{"formula": "the reaction NH3* → NH2* + H* on Mo(110) precovered with 10.7 F per nm²", "case": "1.12 nm² cell", "xc": "optB88-vdW//rev-vdW-DF2", "remark": "not checked against measurements; the layer has a lower arrangement that the search missed", "energy of reaction with all species adsorbed separately [eV]": -0.42}
{"formula": "formation of adsorbed hydrogen and oxygen atoms from adsorbed OH on silicon-terminated hexagonal MoSi2(10-11)", "xc": "r²SCAN+rVV10//rev-vdW-DF2", "remark": "not checked against measurements", "energy of reaction with all species adsorbed separately [eV]": -0.31}
{"formula": "α-cristobalite SiO2(101) with 4.9 single silanols per nm²", "case": "reaction O-H* + O-AlCl2* → (O)2AlCl* + HCl (later ligand exchange; following O-H* + AlCl3 → O-AlCl2* + HCl; the grafted Al is bonded to one O and one OH of the surface), 1.63 nm² cell", "xc": "rev-vdW-DF2//r²SCAN+rVV10", "remark": "not checked against measurements", "ΔE_rxn (separated products) [eV]": 1.36, "best-site reaction energy, products separated [eV]": 1.28, "ΔE_rxn (adsorbed products, before desorption) [eV]": 1.15, "E_des of the gaseous product [eV]": 0.21}
{"formula": "a-Si3N4 slab terminated by NH2 (4.3 nm⁻²) and NH (4.3 nm⁻²)", "case": "reaction C4H7O2* + H* → nPrCOOH at a full inhibitor layer of butanoic acid (bound by nPrCOOH + NH2* → C4H7O2* + NH3; 4.3 per nm²), 1.16 nm² cell", "xc": "optB88-vdW//r²SCAN+rVV10", "remark": "r2SCAN+rVV10 missed its lab check on layers' densities and losses; its edge-sharing tetrahedra may be unusually reactive; one patch of a glass that a learned potential made; the slab has a lower form", "ΔE_rxn (adsorbed products) [eV]": 2.49, "ΔE_rxn to the separated products [eV]": 4.38, "product desorption energy [eV]": 1.89}
{"formula": "dissociation of adsorbed SiH3I into SiH2I* and H* on Si-terminated CoSi2(111)", "xc": "rev-vdW-DF2", "remark": "not checked against measurements", "energy of reaction with all species adsorbed separately [eV]": -1.11}
{"formula": "CH3O* → CH3* + O* on Ir(211)", "xc": "rev-vdW-DF2", "remark": "not checked against measurements", "energy of reaction with all species adsorbed separately [eV]": -0.71}
{"formula": "MoO(NH2)Cl2* → MoO(NH)Cl2* + H* on the Mo/N-terminated β-Mo2N(001) surface", "xc": "rev-vdW-DF2", "remark": "this method puts whole depositions too far uphill", "energy of reaction with all species adsorbed separately [eV]": 0.15}
{"formula": "decomposition of chemisorbed or physisorbed CH3OH to surface-bound CH2OH and H on Ni/Si-terminated NiSi(111)", "xc": "rev-vdW-DF2", "remark": "not checked against measurements", "energy of reaction with all species adsorbed separately [eV]": -0.41}
{"formula": "SiBrCl2(a) → SiBrCl(a) + Cl(a) on the Si-terminated (112) face of the tetragonal polymorph of WSi2", "xc": "RPBE//rev-vdW-DF2", "remark": "not checked against measurements", "energy of reaction with all species adsorbed separately [eV]": -0.23}
{"formula": "reaction Ni(dmap)* + H* → Ni* + Hdmap* on Si-terminated NiSi2(111)", "case": "Hdmap: 1-dimethylamino-2-propanol, dmap: 1-dimethylamino-2-propoxide", "xc": "rev-vdW-DF2", "remark": "this method puts whole depositions too far uphill", "energy of reaction with all species adsorbed separately [eV]": 1.25}
{"formula": "bare Cu(111)", "case": "reaction [C5H7O2]* + Hf(OtBu)4 → OtBu* + [C5H7O2]Hf(OtBu)3* (Hf(OtBu)4 = tetrakis(tert-butoxo)hafnium) at a full inhibitor layer of acetylacetone (enol) (bound by Hacac → C5H7O2* + ½ H2; 2.7 per nm²), 1.48 nm² cell", "xc": "optB88-vdW//r²SCAN+rVV10", "remark": "not checked against measurements; a product has no bond to the surface, and might desorb", "energy change of reaction from isolated reactants to adsorbed products [eV]": -1.97}
{"formula": "clean C54-TiSi2(001) surface", "case": "reaction HfCp2Me2 → Hf(C5H5)Me2* + C5H5* (HfCp2Me2 = bis(cyclopentadienyl)dimethylhafnium), 1.57 nm² cell", "xc": "r²SCAN+rVV10", "remark": "not checked against measurements; other bonds change too; the slab has a lower form", "energy change of reaction from isolated reactants to adsorbed products [eV]": -2.45}
{"formula": "surface reaction CH3CH2OH_ads → CH3CH2O_ads + H_ads on Rh(111) with 9.9 × 10¹⁴ cm⁻² of preadsorbed CO", "case": "1.01 nm² cell", "xc": "r²SCAN+rVV10//rev-vdW-DF2", "remark": "not checked against measurements; the slab's lower magnetic state isn't used", "energy of reaction with all species adsorbed separately [eV]": 0.37}
{"formula": "elementary step *HI → *H + *I on Co(0001)", "xc": "rev-vdW-DF2", "remark": "not checked against measurements", "energy of reaction with all species adsorbed separately [eV]": -2.08}
{"formula": "hydrogen-free a-SiOC containing 9 at.% carbon (Si42C10O64 cell)", "case": "reaction Si-O + HCl → Si-Cl + H-O of one molecule with one Si-O bond, at one 1.68 Å bond picked for a low product, with the attacked Si bonded to 3 O and 1 C, and the leaving O to 2 Si at an angle of 125° to the bond", "xc": "rev-vdW-DF2 on r²SCAN+rVV10 geometries", "remark": "the same calculation in r2SCAN+rVV10 missed its lab check on reaction energies; the glass is a bond-switching model", "energy change on reaction, starting from the free gas and the gas-free glass (negative when favoured) [eV]": -0.71}
{"formula": "clean (0001) surface of ruthenium", "case": "reaction [C7H5O]* + Hf(NMe2)4 → NMe2* + [C7H5O]Hf(NMe2)3* (Hf(NMe2)4 = tetrakis(dimethylamido)hafnium) at a full inhibitor layer of benzaldehyde (bound by benzaldehyde → C7H5O* + ½ H2; 2.5 per nm²), less one molecule per cell,, 1.57 nm² cell", "xc": "rev-vdW-DF2//r²SCAN+rVV10", "remark": "not checked against measurements", "energy change of reaction from isolated reactants to adsorbed products [eV]": -1.58}